HSE06+D3(BJ)//r2SCAN+rVV10 run on a single Ti adatom on bare GaN(10-10), unreacted with the surface (remark: the same calculation in r2SCAN+rVV10 missed its lab check) finished: binding energy relative to the free atom (positive = bound) = 4.14 eV
r2SCAN+rVV10 run on adsorbed Mo monomer on the clean (0001) surface of beta-Si3N4, adsorption only, no surface reaction (remark: this method missed its lab check; the surface is metastable, as it has a lower form) finished: binding energy relative to the free atom (positive = bound) = 5.11 eV